reaction RuO(cymene)* → Ru(cymene)* + O* on Ru(10-15) precovered with 8.9 O per nm², 1.69 nm² cell, cymene: p-cymene
functional: harmonic transition-state theory on rev-vdW-DF2
remark: this method missed its lab check on clean surfaces' barriers; the layer rearranges into a lower form than its reference; the layer has a lower arrangement that the search missed; the search may have missed a lower arrangement of the layer
log10(k_rev/s⁻¹) at 300 °C, per site at unit coverages: 3.4